Computed values

r²SCAN+rVV10 predicts that SnMoS₃Te (space group P3m1, No. 156) (external pressure of 4 GPa) has a computed band gap of 0.0 eV.